First-principles data

According to optPBE-vdW, ordered Ga0.6Al0.4P0.8As0.2 (R3m) has a formation energy of -0.53 eV atom⁻¹.

At the HSE06 level, LiLa2AgO2S2 (P-4m2) shows a formation energy of -2.41 eV atom⁻¹.

According to LDA, RhPdNi2Ga2 (P4mm) (remark: doubtful: it includes the strain energy of another functional's geometry) has a formation energy of -0.40 eV atom⁻¹.

According to HSE06, Nb7Sn intermetallic (I4/mmm) has a formation energy of -0.08 eV atom⁻¹.

According to AM05, ordered HgSe0.8Te0.2 (R3m) (remark: doubtful: it includes the strain energy of another functional's geometry) has a formation energy of -0.28 eV atom⁻¹.

According to HSE06, Ti3V2N4 (titanium vanadium nitride) (C2/m) (remark: doubtful: it includes the strain energy of another functional's geometry) has a formation energy of -1.56 eV atom⁻¹.

According to HSE06, CeIrGa3 (I4mm) (remark: doubtful: the cells may be in different spin or electronic states, so their differences needn't come from the stated change) has a formation energy of -0.71 eV atom⁻¹.

According to PET-OMat-S (machine-learned potential), K2TeCl4I2 (I4/m) has a formation energy of -1.26 eV atom⁻¹.

According to PET-MAD-S 1.6 (machine-learned potential), Sb4GaN4As (I-4m2) has a formation energy of 0.51 eV atom⁻¹.

At the SevenNet-0 (machine-learned potential) level, PtAlNi intermetallic (P3m1) shows a formation energy of -0.39 eV atom⁻¹.

At the rev-vdW-DF2 level, Ti2CSb (P63/mmc) shows a formation energy of -0.75 eV atom⁻¹.

According to r2SCAN, Y2Cu2Ga intermetallic (Cmmm) has a formation energy of -0.44 eV atom⁻¹.

At the r2SCAN level, Nb10Sn7 intermetallic (P-31m) shows a formation energy of -0.13 eV atom⁻¹.

At the PBEsol level, InBiS2 (indium bismuth sulfide) (P2/c) shows a formation energy of -0.41 eV atom⁻¹.

According to SevenNet-l3i5+D3(BJ) (machine-learned potential), C14H20CuF12N2O2 (P2/c) has a formation energy of -0.72 eV atom⁻¹.

According to MACE-MPA-0 (machine-learned potential), La3GeS2 (C2/c) has a formation energy of -1.77 eV atom⁻¹.

According to mBEEF, HfNbO4 (P-421m) has a formation energy of -3.20 eV atom⁻¹.

At the RPA@r2SCAN level, Au2SbSe (R-3m) shows a formation energy of 0.05 eV atom⁻¹.

According to rSCAN, Sn2PbCdSe4 (tin lead cadmium selenide) (Cmmm) (remark: doubtful: it includes the strain energy of another functional's geometry) has a formation energy of -0.52 eV atom⁻¹.

According to SCAN, Sc4AsTeSeS (Imma) (Imma order with 100% unlike pairs) (remark: doubtful: it includes the strain energy of another functional's geometry) has a formation energy of -1.69 eV atom⁻¹.

At the r2SCAN+rVV10 level, Ta2MoSe4Te2 (P-6m2) shows a formation energy of -0.71 eV atom⁻¹.

At the r2SCAN level, Sc2LiCu2 intermetallic (I4/mmm) shows a formation energy of -0.09 eV atom⁻¹.

At the TM level, SrCu2GeSe4 (I-42m) shows a formation energy of -0.63 eV atom⁻¹.

According to rVV10, ZrV2C2 (zirconium vanadium carbide) (Immm) has a formation energy of -0.62 eV atom⁻¹.